Simulation summary

compound, symmetry, case, functional, remark, result
Ru2Co3Ni(11-20), "P3m1, No. 156", film thickness 3.9 Å, HSEsol, "doubtful: the cells may be in different spin or electronic states, so their differences needn't come from the stated change", total magnetic moment per atom 1.37 Bohr magnetons per atom
NbRh2Zn(100), "I4/mmm, No. 139", film thickness 4.0 Å, HSE06, doubtful: it includes the strain energy of another functional's geometry, surface energy per unit area 2.31 J m⁻²
Ge7Si3, "I-4m2, No. 119", "substitutional Ga on the Ge site (Ga_Ge) (site 3 of 4), 1 out of 21", r2SCAN+rVV10, doubtful: it includes the strain energy of another functional's geometry, substitutional energy 0.29 eV
TiCo3Ni5, "Imm2, No. 44", -, PBEsol, -, volumetric mass density 8.891 g/cm³; average nearest-neighbor distance ⟨dNN⟩ 2.436 angstrom; cell parameter a 3.520 angstrom; b lattice parameter 7.398 angstrom; c-axis length 7.433 angstrom; mean interatomic distance between nickel and its 12 nearest neighbouring atoms 2.474 angstrom
InGa2N2As, "Imm2, No. 44", -, LDA, -, mean density of states in a window of roughly ±0.4 eV centred on EF 0.132 states/eV per atom
AgBO2 (silver metaborate), "I-42d, No. 122", -, GW (G0W0@r2SCAN), -, computed direct band gap 3.410 eV
VSnGe, "P3212, No. 153", -, r2SCAN, -, bulk elastic modulus 112 GPa
Y3Fe4Si4, "I-42m, No. 121", "substitutional Ti on the Y site (Ti_Y), 1 out of 9", PBEsol, -, mean density of states in a window of roughly ±0.4 eV centred on EF 0.843 states/eV per atom
TaTi3Ru4Ni4Pt4, "Immm, No. 71", -, r2SCAN, -, cell volume per atom 13.7 Å3/atom
PuBi (plutonium bismuthide), "Fm-3m, No. 225", "(110)-oriented surface, film thickness 11.1 Å", LDA, not the ground state; doubtful: it includes the strain energy of another functional's geometry, surface energy per unit area 1.14 J m⁻²
BaPt2Ga2, P4/nmm, "(100) surface, 8.9 Å film", LDA, doubtful: it includes the strain energy of another functional's geometry, surface energy per unit area 1.10 J m⁻²
Sc4SbTe3(100), "I4/mmm, No. 139", film thickness 8.7 Å, PBEsol, -, vacuum work function 3.37 eV
ScTeSe4, "C2/m, No. 12", "2D form, 2-layer-thick film", LDA, -, mean density of states in a window of roughly ±0.2 eV centred on EF 0.576 states/eV per atom
RhSn2, "I4/mcm, No. 140", "substitutional Pd on the Rh site (Pd_Rh), 1 out of 8", HSE06, -, mean density of states in a window of roughly ±0.4 eV centred on EF 0.294 states/eV per atom
VO2 (vanadium(IV) oxide), "Cmcm, No. 63", "(110)-oriented surface, film thickness 14.0 Å", r2SCAN, -, maximum site-projected spin moment 1.513 μ_B
Ni17PtSi6, C2, -, GAM, -, mean density of states in a window of roughly ±0.4 eV centred on EF 0.771 states/eV per atom